Sn at the Mo(110)/Si-terminated 3C-SiC(111) coincidence interface, 1 solute per 0.84 nm², 6:5 surface unit cell match, twist angle 19.5°, SiC strain 2.3% and 0.2% by DFT (PBEsol) (remark: the same calculation in r2SCAN missed its lab check; an idealized interface, with no sites tried inside the SiC; includes a transfer of charge that parted faces wouldn't have) -> solute-induced change in the work of separation per solute atom in the Rice-Wang model, solute on the SiC side after fracture (negative = embrittling) -2.15 eV
Ag at the fcc Rh Σ9 (114)[1-10] symmetric tilt GB, one solute per 1.23 nm² of boundary area by DFT (PBEsol) (remark: only its sign in r2SCAN was checked against measurements; the fracture surfaces are metastable) -> change in Griffith work of interfacial separation per solute atom (Rice-Wang, negative if embrittling), solute kept at the site where cleavage finds it 0.04 eV
interstitial N at the coherent interface of C54 TiSi2(001) with O-terminated α-quartz SiO2(0001), one solute atom per 0.59 nm², matched at 1:1 surface cells, rotated by 0.1°, SiO2 strained by -2.9% and -3.4%, with a the shortest axis and c the longest by DFT (PBEsol) (remark: the same calculation in r2SCAN missed its lab check; an idealized interface, with no sites tried inside the SiO2; the conductor would break within itself first; the fracture surfaces are metastable; the bare oxygen-rich face may have a lower form) -> solute-induced change in the work of separation per solute atom in the Rice-Wang model, solute on the TiSi2 side after fracture (negative = embrittling) -0.47 eV
Y solute atom at a CSL interface of Cu(111) and Ru(0001), one solute atom per 0.72 nm², with Ru strained -2.7% and -2.7% to fit a 13:12 surface-cell match at 16.1° rotation by DFT (PBEsol) (remark: the same calculation in r2SCAN missed its lab check; an idealized interface, with no sites tried inside the Ru; the conductor would break within itself first) -> ΔW_sep per solute atom (Rice-Wang), solute on the Cu fracture surface, negative for embrittlement -0.82 eV
Si-doped Σ7 (321)[-111] symmetric tilt grain boundary in bcc W, one solute per 0.94 nm² of boundary area by DFT (r2SCAN) (remark: only its sign was checked against measurements) -> change in Griffith work of interfacial separation per solute atom (Rice-Wang, negative if embrittling), solute kept at the site where cleavage finds it -0.21 eV, segregation-induced change in ideal work of fracture per unit area, solute staying at its as-cleaved site -0.04 J/m²
Ta at the fcc Cu Σ13 (431)[-111] symmetric tilt boundary, one solute per 0.98 nm² of boundary area by RPBE (remark: only its sign in r2SCAN was checked against measurements) -> change in Griffith work of interfacial separation per solute atom (Rice-Wang, negative if embrittling), solute at the energetically preferred site on either fracture surface 0.14 eV
Co_Ni substitutional defect at the Σ9 (221)[1-10] symmetric tilt GB in NiAl (CsCl type), one solute per 0.74 nm² of boundary area by RPBE (remark: not checked against measurements; the cut leaves faces that lie above the crystal's plain ones) -> change in Griffith work of interfacial separation per solute atom (Rice-Wang, negative if embrittling), solute kept at the site where cleavage finds it 0.36 eV
Cu substituting for Mo at the coincidence interface of tetragonal MoSi2(110) with β-Si3N4(0001), one solute atom per 0.53 nm², matched at 3:1 surface cells, rotated by 29.9°, Si3N4 strained by 3.1% and 2.8% by DFT (r2SCAN) (remark: this method missed its lab check; an idealized interface, with no sites tried inside the Si3N4; the fracture surfaces are metastable; includes a transfer of charge that parted faces wouldn't have) -> solute-induced change in the work of separation per solute atom in the Rice-Wang model, solute on the Si3N4 side after fracture (negative = embrittling) 2.07 eV, ΔW_sep (solute on the Si3N4 fracture surface) 0.62 J/m²
Na solute at the Σ9(114)[1-10] STGB in bcc Mo, one solute per 0.84 nm² of boundary area by DFT (r2SCAN) (remark: only its sign was checked against measurements) -> change in Griffith work of interfacial separation per solute atom (Rice-Wang, negative if embrittling), solute at the energetically preferred site on either fracture surface -2.48 eV, areal change in separation energy caused by the solute, for the most favorable site on either fracture surface -0.47 J/m²
Mn substituting for Si at the Σ5 (310)[001] symmetric tilt grain boundary in fluorite NiSi2, one solute per 0.92 nm² of boundary area by DFT (r2SCAN) (remark: not checked against measurements; may depend strongly on the coverage; the fracture surfaces are metastable; the cut leaves faces that lie above the crystal's plain ones) -> change in Griffith work of interfacial separation per solute atom (Rice-Wang, negative if embrittling), solute at the energetically preferred site on either fracture surface 0.17 eV, areal change in separation energy caused by the solute, for the most favorable site on either fracture surface 0.03 J/m², segregation energy at the free surface for the solute in its preferred site on either fracture surface, zero at a substitutional site in bulk NiSi2 (negative = segregates) 0.20 eV
bcc Ta Σ5 (310)[001] symmetrical tilt grain boundary with C impurity, one solute per 1.04 nm² of boundary area by DFT (r2SCAN) (remark: only its sign was checked against measurements; the host has moments that may be an artifact; the cut leaves faces that lie above the crystal's plain ones) -> change in Griffith work of interfacial separation per solute atom (Rice-Wang, negative if embrittling), solute at the energetically preferred site on either fracture surface 0.23 eV, areal change in separation energy caused by the solute, for the most favorable site on either fracture surface 0.04 J/m²
interfacial In in a coherent heterostructure of Cu(111) and two h-BN layers, 1 solute per 0.66 nm², 1:1 surface unit cell match, twist angle 0°, BN strain 0.7% and 0.7% by RPBE+D4 (remark: the same calculation in r2SCAN missed its lab check; an idealized interface, with no sites tried inside the BN) -> ΔW_sep per solute atom (Rice-Wang), solute on the Cu fracture surface, negative for embrittlement -0.46 eV
interstitial N at the coincidence interface of Si-terminated CoSi2(111) with N-terminated wurtzite AlN(000-1), one solute atom per 1.10 nm², matched at 9:13 surface cells, rotated by 13.9°, AlN strained by 0.7% and 0.7% by DFT (PBEsol) (remark: the same calculation in r2SCAN missed its lab check; an idealized interface, with no sites tried inside the AlN; the conductor would break within itself first; includes a transfer of charge that parted faces wouldn't have) -> solute-induced change in the work of separation per solute atom in the Rice-Wang model, solute on the AlN side after fracture (negative = embrittling) 0.25 eV
Ni solute atom at a CSL interface of Cu(111) and Ti(0001), one solute atom per 0.66 nm², with Ti strained -0.6% and -0.6% to fit a 4:3 surface-cell match at 30° rotation by DFT (PBEsol) (remark: the same calculation in r2SCAN missed its lab check; an idealized interface, with no sites tried inside the Ti; the conductor would break within itself first) -> ΔW_sep per solute atom (Rice-Wang), solute on the Ti fracture surface, negative for embrittlement 0.12 eV
interstitial B at the coincidence interface of tetragonal MoSi2(110) with O-terminated α-quartz SiO2(0001), 1 solute per 1.59 nm², 9:7 surface unit cell match, twist angle 19°, SiO2 strain 4.4% and 4% by RPBE (remark: the same calculation in r2SCAN missed its lab check; an idealized interface, with no sites tried inside the SiO2; the partner has distorted; the conductor would break within itself first; the fracture surfaces are metastable; the bare oxygen-rich face may have a lower form) -> solute-induced change in the work of separation per solute atom in the Rice-Wang model, solute on the MoSi2 side after fracture (negative = embrittling) -0.28 eV
Mg at the coincidence interface of Rh(111) with bcc Ta(110), one solute atom per 0.75 nm², matched at 6:5 surface cells, rotated by 19.5°, Ta strained by -0.4% and -2.4% by RPBE (remark: the same calculation in r2SCAN missed its lab check; an idealized interface, with no sites tried inside the Ta; the conductor would break within itself first) -> ΔW_sep per solute atom (Rice-Wang), solute on the Ta fracture surface, negative for embrittlement 0.60 eV